Simulation summary

Within vdW-DF3-opt1, AgAuSn [F-43m, cubic] is found to have a calculated band-gap energy of 0.00 eV.

Within r2SCAN, HfCu4Zn [F-43m] is found to have a mean density of states in a window of roughly ±0.2 eV centred on EF of 0.172 states/eV per atom, a Hill shear modulus of 70.76 GPa, a Hill-averaged Young's modulus of 184.1 GPa, an elastic modulus C11 of 226.1 GPa, an elastic modulus C12 of 118.0 GPa and an elastic modulus C44 of 84.75 GPa.

K2MgCoH6 [P-3m1] (at 10 GPa) was studied in HSE06, where its mean density of states in a window of roughly ±0.2 eV centred on EF equals 0.231 states/eV per atom.

Within HSE06+D3, C2I4O2Pt2 [C2/c, monoclinic] (4 GPa) is found to have a d_max from C to its first coordination shell of 1.137 Å and a (V − V0)/V0 of -22.60 %.

C2H7NS [Cc, monoclinic] (3 GPa) was studied in r2SCAN+D3(BJ), where its calculated smallest valence-to-conduction band gap at the same k-point equals 4.485 eV.

Within HSE06, Lu2O5Pb2 [P4/mmm, tetragonal] (constrained to the Ba2Lu2O5 lattice) is found to have an average electron effective mass of 0.30 m₀.

C10H6N4O4 [Fmmm, orthorhombic] (0.5 GPa) was studied in HSE06+D3(BJ) (remark: without LO-TO splitting), where its highest-frequency Γ mode without LO–TO splitting equals 3245 cm-1.

Within PET-OMAD-S (machine-learned potential), ordered GeS0.25Se0.25Te0.5 [Cmmm, orthorhombic] is found to have a formation energy per atom of -0.11 eV per atom.

BaS [P6_3/mmc, hexagonal] was studied in r2SCAN, where its elastic modulus C33 equals 101.7 GPa, its elastic modulus C44 equals 24.35 GPa, its Poisson's ratio νH in the Hill approximation equals 0.276, its speed of sound (longitudinal, polycrystalline) equals 4.127 km/s, its vt (polycrystal) equals 2.295 km/s and its ΘD (elastic) equals 238.3 K.

Within PBEsol, Hf2Ni3Y2 [R-3m, rhombohedral] (constrained to the Y2Hf2Ir3 lattice) is found to have a mean density of states in a window of roughly ±0.2 eV centred on EF of 0.809 states/eV per atom.

Ga2Ir2Pb [P6_3/mmc, hexagonal] was studied in r2SCAN, where its mean density of states in a window of roughly ±0.2 eV centred on EF equals 0.365 states/eV per atom, its Hill shear modulus equals 37.49 GPa, its Hill-averaged Young's modulus equals 102.7 GPa, its elastic modulus C11 equals 154.4 GPa, its elastic modulus C12 equals 110.2 GPa and its elastic modulus C13 equals 115.6 GPa.

Within LDA, BrCN [P4/nmm, tetragonal] is found to have a formation energy per atom of 0.41 eV per atom. Measurements on BrCN (Pmmn) find a formation enthalpy of 33.58 kcal/mol (298 K).